Calculated properties

Within BEEF-vdW, tetragonal calcium scandium platinum phosphide Ca₂ScPt₇P₃ (I4̄m2, #119) is found to have a DOS within ~0.4 eV of EF of 0.324 states/eV per atom.

hexagonal Ti₆CuGa₂ intermetallic (P6̄2m, #189) was studied in GGA-PBEsol, where its DOS within ~0.4 eV of EF equals 1.151 states/eV per atom.